{"formula": "1T-palladium diselenide", "xc": "r2SCAN+D3(BJ)", "density of states within about 0.2 eV of the Fermi level [states/eV per atom]": 0.374, "mean Fermi velocity [10⁵ m/s]": 5.423}
{"formula": "IrVNbTi", "case": "slab model of the (110) surface, with a thickness of about 13 Å", "xc": "DFT-r2SCAN", "density of states within about 0.2 eV of the Fermi level [states/eV per atom]": 0.803}